Calculated properties

Crystal & Symmetry & Case & Functional & Calculated electronic gap between occupied and empty levels [eV] \\
\hline
SrCaSb & I4/mmm & Pb substituting for Sb, 1 in 10 & r2SCAN+rVV10 & 0.000 \\
HfPdSi & Pnma, orthorhombic & Ni substituting for Pd, doped with 12.5% nickel & HISS+SOC & 0.000 \\